DFT results

Task: estimate the r2SCAN result for an In atom (bonded to 6 O at 2.05 to 2.28 Å) in InGaZnO₄ (amorphous, quench rate = 270 K/ps) (defect-free quenched configuration #8) (remark: such values missed their lab check, which had only other elements; a learned potential made the glass).
Answer: ¹¹⁵In quadrupolar coupling constant C_Q -206 MHz and quadrupolar asymmetry parameter ηQ 0.56